DFT results

When P63/mmc La(0001) on Pbcm PbO(100) is calculated with r²SCAN+rVV10, the shortest nearest-neighbour distance across the interface is 2.44 Å and the interfacial dipole energy is 0.79 eV.
When the interface between Ir (111) and NaF (001) (rock salt type) is calculated with r²SCAN+rVV10 with HSE06 band edges, the electron injection barrier is 5.06 eV.